DFT results

Within RPBE, the Si→Cl substitution at the coincident-site-lattice interface of C54 TiSi$_{2}$(001) and 2H (wurtzite) AlN(000-1) with N termination (one solute atom per 0.79 nm², matched at 4:9 surface cells, rotated by 0.1°, AlN strained by 2.5% and 1.9%, with a the shortest axis and c the longest) (remark: the same calculation in r2SCAN missed its lab check; an idealized interface, with no sites tried inside the AlN; may depend strongly on the coverage; the conductor would break within itself first; the fracture surfaces are metastable; includes a transfer of charge that parted faces wouldn't have) is found to have a Rice-Wang change in work of separation per solute atom, solute on the AlN fracture surface (negative if embrittling) of -0.36 eV. Within PBEsol, Cl substituted at Co sites of the B20 CoSi(001)/Ti(0001) coincidence interface (1 solute per 1.15 nm², 6:15 surface unit cell match, twist angle 0°, Ti strain 3.4% and -0.5%) (remark: the same calculation in r2SCAN missed its lab check; an idealized interface, with no sites tried inside the Ti; the partner has distorted; a lower, rearranged form isn't counted; the interface was relaxed in a higher electronic state; the conductor would break within itself first) is found to have a solute-induced change in the work of separation per solute atom in the Rice-Wang model, solute on the Ti side after fracture (negative = embrittling) of -3.13 eV. Within r2SCAN, W replacing Al at the coincidence interface between NiAl(110) and Ru(0001) (1 solute per 0.93 nm², 8:15 surface unit cell match, twist angle 30°, Ru strain -0.2% and -2.2%) (remark: this method missed its lab check; an idealized interface, with no sites tried inside the Ru; the conductor would break within itself first) is found to have a Rice-Wang change in work of separation per solute atom, solute on the NiAl fracture surface (negative if embrittling) of 0.37 eV and a solute-induced change in the work of separation per unit area, with the solute left on the NiAl fracture surface of 0.06 J m⁻². Within r2SCAN, Co_Al at the IrAl(110)/α-quartz SiO$_{2}$(0001) coincidence interface with O-terminated SiO$_{2}$ (interfacial solute density of one atom per 1.27 nm², 10:6 surface cells in coincidence at 0°, SiO$_{2}$ side strained by 1.4% and -0.6%) (remark: this method missed its lab check; an idealized interface, with no sites tried inside the SiO2; the partner has distorted; the host has moments that may be an artifact; the conductor would break within itself first; the fracture surfaces are metastable; the bare oxygen-rich face may have a lower form) is found to have a Rice-Wang change in work of separation per solute atom, solute on the IrAl fracture surface (negative if embrittling) of -0.47 eV and a solute-induced change in the work of separation per unit area, with the solute left on the IrAl fracture surface of -0.06 J m⁻². Ta substituting for Si at the coincidence interface of tetragonal MoSi$_{2}$(110) with Ti-terminated TiN(111) (interfacial solute density of one atom per 0.71 nm², 4:9 surface cells in coincidence at 0.1°, TiN side strained by 0.9% and 0.6%) was studied in RPBE (remark: the same calculation in r2SCAN missed its lab check; an idealized interface, with no sites tried inside the TiN; the conductor would break within itself first), where its Rice-Wang change in work of separation per solute atom, solute on the TiN fracture surface (negative if embrittling) equals 1.92 eV. the B-for-Si substitution at the coincidence interface of Ta-terminated TaN(0001) (WC structure type) on Pnma NiSi(010) (interfacial solute density of one atom per 1.42 nm², 5:19 surface cells in coincidence at 7.4°, TaN side strained by 3.5% and -3%) was studied in PBEsol (remark: the same calculation in r2SCAN missed its lab check; an idealized interface, with no sites tried inside the TaN; the conductor would break within itself first), where its Rice-Wang change in work of separation per solute atom, solute on the TaN fracture surface (negative if embrittling) equals 0.25 eV. Within r²SCAN+rVV10, Mg substituting for Cu at the coincidence interface of Al-terminated θ-CuAl2(001) with two sheets of graphene (one solute atom per 1.08 nm², matched at 3:20 surface cells, rotated by 15°, graphene strained by 3.5% and -0.4%) (remark: the same calculation in r2SCAN missed its lab check; an idealized interface, with no sites tried inside the graphene; a lower, rearranged form isn't counted; may depend strongly on the coverage; a lower, rearranged form on a fracture surface isn't counted) is found to have a Rice-Wang change in work of separation per solute atom, solute on the CuAl$_{2}$ fracture surface (negative if embrittling) of -0.07 eV and a solute-induced change in the work of separation per unit area, with the solute left on the CuAl$_{2}$ fracture surface of -0.01 J m⁻². P at the coincidence-site interface formed by Ru(0001) and WC-structure TaN(0001) with N termination (interfacial solute density of one atom per 1.01 nm², 16:13 surface cells in coincidence at 13.9°, TaN side strained by 2.2% and 2.2%) was studied in PBEsol (remark: the same calculation in r2SCAN missed its lab check; an idealized interface, with no sites tried inside the TaN; the fracture surfaces are metastable), where its solute-induced change in the work of separation per solute atom in the Rice-Wang model, solute on the Ru side after fracture (negative = embrittling) equals -1.57 eV.